Calculated properties

Compound & Case & Method & Remark & Solution energy (taking up α-cristobalite and giving off monoclinic HfO2) [eV per Si] & Change on doping in the vacuum-level step (face with the higher vacuum level before doping minus face with the lower vacuum level before doping) [eV] \\
\hline
isolated slab with 6 metal-atom layers built from bulk P42/nmc Hf0.5Zr0.5O2 in the (101) orientation & indexed on a 3.6 × 3.6 × 5.2 Å cell, Hf and Zr in alternate planes, 1×2 cell, bare, doped with 1 Si for Hf per 90 Å² cell, dopants in the second cation layer at the face with the lower vacuum level before doping & r²SCAN+rVV10 & not checked against measurements & 0.541 & 0.19 \\